Simulation summary

Formula, Space group, Case, Method, Remark, Electron band mass [m_0]
rhombohedral HfPt2S6 (hafnium platinum sulfide), R-3, -, HISS+SOC, -, 1.15
Ga2Te5, C2/m, -, r2SCAN+D4, -, 0.43
rhombohedral Ca7SrN4H4, R3m, -, GGA-PBEsol, doubtful, 0.73
tetragonal Ta4ZnCa3N4O8, P-42m, -, mBJ, doubtful, 0.46
Na5AuBrCl3, Cm, -, r2SCAN meta-GGA, doubtful, 0.59
hexagonal La3MnInS7 (lanthanum manganese indium sulfide), P63, -, r2SCAN meta-GGA, not the ground state, 1.76
trigonal RbCdInCl6 (rubidium cadmium indium chloride), P312, -, r2SCAN meta-GGA, -, 0.67
monoclinic Sn2CdZnS2Cl4, C2/m, -, rev-vdW-DF2, -, 0.98
rhombohedral La2SeF2Cl2, R-3m, "nanosheet, 2L", HISS, -, 0.48
monoclinic HgSb2Se2Cl2, C2/m, -, HSE06 hybrid DFT, -, 0.24
monoclinic Ga2Ag2SO3, C2, -, r2SCAN meta-GGA, -, 0.19
TlSe-type KInS2, I4/mcm, -, r2SCAN meta-GGA, -, 0.31
trigonal ScAl2In3N6 (scandium aluminum indium nitride), P31m, -, GGA-PBEsol, -, 0.19
triclinic SnRbCl2I, P-1, -, DFT-LDA, doubtful, 0.28
K3ScH6, C2/m, -, r2SCAN meta-GGA, -, 0.88
monoclinic Be2Zn5Hg3Te10 (beryllium zinc mercury telluride), Pm, -, WC, -, 0.06
monoclinic VH4O2ICl, Cm, -, r2SCAN meta-GGA, not the ground state; doubtful, 1.32
rhombohedral AcKSeTe, R3m, -, SG4, -, 0.53
monoclinic SnPtO4 (tin platinum oxide), C2/m, "nanosheet, 1-layer slab", HSE06+D3, -, 0.59
tetragonal CdBeGe2As4, I-4, -, r2SCAN meta-GGA, -, 0.21
CaHfIrGa, F-43m, -, TM, doubtful, 0.78
Mg2Ge2P3Sb, C2, -, GGA-PBEsol, -, 0.19
orthorhombic CuBSTe, I212121, -, GGA-PBEsol, doubtful: two programs disagree under PBEsol, 0.40
tetragonal Mg3SnSe4 (magnesium tin selenide), I-42m, -, r2SCAN+D3(BJ), doubtful, 0.58
LiCu3Cl4, I-42m, -, SOGGA, -, 0.31
orthorhombic MgHg2S3 (magnesium mercury sulfide), Imm2, -, GGA-PBEsol, -, 0.08
trigonal CsScCdBr6 (cesium scandium cadmium bromide), P312, -, HISS, -, 0.99
tetragonal Mg2AgGaSe4 (magnesium silver gallium selenide), I-42m, -, optB88-vdW, -, 0.14
triclinic Re2SSe2Te, P-1, "nanosheet, 1-layer slab", HISS, -, 2.71
tetragonal Nb2Ir2GaBi intermetallic, I-42d, -, HSE06 hybrid DFT, doubtful, 0.28
orthorhombic YAlO3 (yttrium aluminum oxide), Pmc21, -, vdW-DF, -, 0.91
In5P2As3, C2, -, r2SCAN meta-GGA, -, 0.03